DFT results

Compound; Symmetry; System; Theory; Remark; Result
Si-I; -; Mn_i-Ga_Si pair, charge 0, spin 2, about Cs symmetry, nucleus: Si with 3 Si at 2.34 to 2.39 Å, 1 Ga at 2.45 Å and 1 Mn at 2.77 Å, 2.77 Å from the atom with the most spin; DD-PBE0 on HSE06 geometries; -; spin-up minus spin-down electron count in the atom's Voronoi cell 0.024 electrons
rutile SnO2; -; point defect Ga_Sn, μ_tot(q = +1) = 2 μB, μ_tot(q = 0) = 1 μB, q = 0 in a metastable atomic configuration; HISS; such values missed their lab check; "vertical emission energy for radiative electron capture at charge state +1 1.45 eV; vertical valence-band-to-defect transition energy, initial charge +1 2.60 eV"
RhSi; Pnma; chlorine trapped by the silicon vacancy; PBEsol on rescaled r²SCAN geometries; not checked against measurements; "base-10 logarithm of the number of vacancies per host atom needed to bind half of the chlorine atoms at 100 °C -68.6; base-10 logarithm of the number of vacancies per host atom needed to bind half of the chlorine atoms at 400 °C -38.2; base-10 logarithm of the number of vacancies per host atom needed to bind half of the chlorine atoms at 800 °C -24.1"
initially bare Mo(110), then modified (added H: 7.2 per nm²); -; recoil ejection of Mo from the surface, kick along the outward normal to the Mo atom, which has 10 Mo-Mo and 2 Mo-H bonds to the surface and lies 1.11 Å below the highest atom, 0.84 nm² cell at 0 K, one trajectory after a recoil of 8.211 eV; r²SCAN molecular dynamics; -; "potential energy change at 139.39 fs 7.19 eV; potential energy change at 178.99 fs 7.33 eV"
HfB2; P6/mmm; Ca migration by the vacancy mechanism, on Hf's site, paired with a vacancy of Hf, rich limits set by the pure elements or spontaneous vacancies, ignoring other compounds; PBEsol on r²SCAN geometries; "the same calculation in r2SCAN missed its lab check; may not be converged with the cell's size; diffusion in real samples may be far faster"; "activation energy of diffusion with equilibrium vacancies, Hf-rich 11.80 eV; activation energy of diffusion with equilibrium vacancies, B-rich 8.56 eV"
single Si vacancy in the near-interface region of Si4O5N2 on (001)-oriented Si; -; Δz = 1.0 Å into Si from interface 1, bonded to 1 O, 3 Si; DFT-r2SCAN; "one site in one model; shallow levels aren't counted"; "q(E_F = E_VBM), Si 1 e; stable charge state with the Fermi level at the conduction band minimum of Si 0.00 e"
La-doped zinc-blende ZnO (8.33% of cation sites) with 4.17% compensating cation vacancies; -; zero external stress, random alloy modelled by one Zn42La4O48 SQS; r²SCAN+rVV10; the same calculation in HSE06 missed its lab check; calculated VBM–CBM gap (counting any defect levels) 1.52 eV
β-Si3N4(0001) slab with 6.0 NH2 and 6.0 NH surface sites per nm²; -; "reaction N-W(NtBu)2(NMe2)* + NH3 + NH3 → N-W(NtBu)2(NH2)* + HNMe2 + NH3 (co-reactant's ligand exchange; following N-H* + W(NtBu)2(NMe2)2 → N-W(NtBu)2(NMe2)* + HNMe2; the grafted W is bonded to one NH of the surface), A_cell = 1.50 nm²"; HSE06-D3(BJ)//r²SCAN+rVV10; -; "calculated gap between the highest occupied and lowest unoccupied levels of the unreacted thin slab (surface states included) 4.07 eV; ε_HOMO of the starting slab relative to the vacuum level -4.93 eV; pre-reaction slab LUMO (vs. vacuum) -0.86 eV; calculated gap between the highest occupied and lowest unoccupied levels of the thin slab at the transition state (surface states included) 3.83 eV; calculated thin-slab band gap including surface states after the reaction and removal of any gaseous product 4.01 eV; energy of the slab's highest occupied state with respect to vacuum after reaction and desorption of any gaseous byproduct -4.90 eV"
cubic Y2O3; Ia-3; H_i-v_Y pair, C1 geometry, q = -2; PBEsol at r²SCAN's lattice; -; "d(H–O) at the defect 0.988 Å; d(H···O) from the defect H to the closest acceptor it faces 2.252 Å"
polar orthorhombic (Pca21) Hf0.5Zr0.5O2; -; +1% biaxial strain relative to the polar phase's (011) plane, lowest-energy orientation for this phase, one Hf16Zr16O64 SQS cell; DFT-r2SCAN; not checked against measurements; energy difference from the polar Pca2_1 film, E − E_film(Pca2_1) 0.0 meV per formula unit
HfO2; Pca21; N on O's site next to Ta on Hf's site, in its lowest form at each charge; DFT-HSE06; not checked against measurements; "formation energy change ΔE_form of the defect in charge state 0 for a -1.5% hydrostatic change in cell volume -36 meV; formation energy change ΔE_form of the defect in charge state 0 for a +1.5% hydrostatic change in cell volume 33 meV; formation enthalpy change of the defect in charge state 0 with -2% equibiaxial strain in the (001) plane -85 meV; formation enthalpy change of the defect in charge state 0 with +2% equibiaxial strain in the (001) plane 58 meV; ΔE^f (q = 0, σ ∥ [100], ε = -1%) -9 meV; ΔE^f (q = 0, σ ∥ [100], ε = +1%) 6 meV"
bare AlN(10-10) surface; -; ordered monolayer of the carboxylic acid C9H18O2 (R-COOH → RCOO* + H*, R = octyl, H* on a surface anion), coverage 3.24 molecules nm⁻², 1 per surface cell; rev-vdW-DF2; "this kind of calculation missed its lab check; such changes were mostly too negative"; vacuum level shift ΔE_vac on coating, excluding band bending -1.55 eV
cubic Sc2O3; -; v_O-F_O pair, net charge -3 e; DFT-r2SCAN; such values missed their lab check; "initial-state O 1s core-level shift (CLS) in binding energy vs. pristine bulk, mean over 2 atoms 4.2 Å from the defect centre -0.52 eV; initial-state ΔBE(O 1s) vs. defect-free crystal (single atom at r = 5.4 Å from defect center) -0.79 eV"
zinc-blende GaAs; F-43m; C on As's site next to S on As's site, charge 0, atom: C with 4 Ga at 2.02 to 2.06 Å, part of the defect; r²SCAN ΔSCF; "such values missed their lab check; one k-point can split like atoms by about 0.3 eV"; "C 1s binding energy minus that of carbon substituting for arsenic in charge state -1 0.31 eV; initial-state component of the C 1s XPS chemical shift, referenced to carbon substituting for arsenic in the -1 charge state 0.30 eV; C 1s XPS shift due to final-state effects (referenced to carbon substituting for arsenic in the -1 charge state) 0.01 eV"
bare (010) surface of NiSi (space group Pnma, b < a and b < c); -; I atom (bonded to 2 Ni of the surface) of reacted TiI4 (split into I2Ti (on Ni and Si), I (on Si) and I (on Ni)), areal coverage of 0.89 per square nanometer; RPBE ΔSCF on r²SCAN+rVV10 geometries; "its lab check passed, but had no case like this; the thin slab distorts; the surface is metastable, as it has a lower form; other products may be lower"; I 3d5/2 core-level binding energy relative to E_F (calibrated against one experimental peak) 619.00 eV
Pt on Si's site with added H near the interface of Si3N4 on Si(001); -; 3.9 Å into the Si from interface 1; DFT-HSE06; one site in one model; "net spin moment, q = 0 1 μB; largest Hirshfeld-projected spin on any one atom, an Pt atom, charge state 0 0.21 μB"
OsAl; Pm-3m; He trapped at a vacancy of Os; PBEsol on rescaled r²SCAN geometries; not checked against measurements; "base-10 logarithm of the number of vacancies per host atom needed to bind half of the helium atoms at 100 °C -45.9; base-10 logarithm of the number of vacancies per host atom needed to bind half of the helium atoms at 400 °C -25.4; base-10 logarithm of the number of vacancies per host atom needed to bind half of the helium atoms at 800 °C -15.9"
Cu; Fm-3m; magnesium as a solute on the (111) face, surface: unreconstructed (557), step type: A, terrace width: 12.4 Å, step length per Mg: 7.6 Å, substitution site: mid-terrace Cu (top layer); DFT-PBEsol; converged only to about 0.04 eV; work function minus that of the bare surface -0.17 eV
clean monoclinic ZrO2(-111) surface; -; etch step Br2(g) → Br (on 1 O) + Br (on 1 Zr) (Br2 breaking its Br-Br bond), A_cell = 1.33 nm²; RPBE//r²SCAN+rVV10; not checked against measurements; "initial-state adsorption energy E_ad (negative for binding) -0.02 eV; energy change on forming the product from the separated reactants 0.41 eV"
amorphous In-Zn-O with In:Zn = 2:1; -; "In atom (bonded to 6 O; to 4 O without the defect; 3.90 Å from the defect) at an O vacancy (charge +2; the missing O was bonded to 3 In; nearest metals In at 2.0 Å, In at 2.5 Å, In at 3.4 Å, In at 3.5 Å and In at 3.7 Å)"; DFT-r2SCAN; "such values missed their lab check, which had only other elements; a learned potential made the glass"; "¹¹⁵In nuclear quadrupole coupling constant (C_Q) 255 MHz; quadrupolar asymmetry 0.28"
Si–Ge bond scission in aqueous SiH(GeH3)2-GeH3, a molecular model of SiGe, by H2O with the aid of H3PO4; -; direct mechanism with no adduct intermediate, 3 additional explicit waters, etchant concentration 1 mol/L; r²SCAN-D4/SMD//B3LYP-D4; this method missed its lab check; "reactant-complex free energy at 25 °C, referenced to the free reactants 31.7 kJ mol⁻¹; Gibbs energy of the first transition state relative to the separated reactants (Si-O forms, Si-Ge breaks and 2 H transfers, 25 °C) 130.8 kJ/mol; G_rel of the intermediate after bond scission and attachment of a new group to the center (25 °C, reference: separated reactants) 114.7 kJ mol⁻¹; TS2 free energy vs. free reactants (3 H transfers, 25 °C) 105.6 kJ mol⁻¹; free energy of the product complex with respect to the isolated reactants at 25 °C -0.6 kJ mol⁻¹"
a shorted capacitor of polar (Pca21) Hf0.5Zr0.5O2 (111) between Rh(111) electrodes; -; 10 cation planes thick, ordered alloy, fcc Rh strained to fit the film, abrupt single-domain model, polarization counted from cubic fluorite; r²SCAN+rVV10; "this method missed its lab check; includes any change in the interface's bonding"; "switching-induced shift of the electron injection barrier (P away from minus toward the electrode) -0.11 eV; λ_eff -0.014 Å"
a-InGaZnO4 with 6.9 surface OH sites per nm²; -; band of the O-H stretch of OH bonded to two Zn (one mode per cell) at the reacting site before the step O-H* + TiCl4 → O-TiCl3* + HCl, 1.2 nm² per periodic cell; r²SCAN+rVV10; one small patch, and a learned potential made the glass; "mean length of the bonds involved in the stretch 0.965 Å; longitudinal Cartesian force constant between the bonded atoms 48.8 eV/Å²"
β-Ga2O3(010) slab with a fluorinated surface holding 11.6 F per nm²; -; ligand transfer F* + B(NMe2)3 → NMe2* + BF(NMe2)2, which hands NMe2 to a top Ga atom (originally bonded to 3 F and 2 O), 1.37 nm² slab cell; r²SCAN+rVV10; the surface is metastable, as it has a lower form; "q_TS(F) of the reacting atom (Bader) -0.83 e; q_TS(B) of the reacting atom (Bader) 2.30 e; q_TS(N) of the reacting atom (Bader) -1.17 e"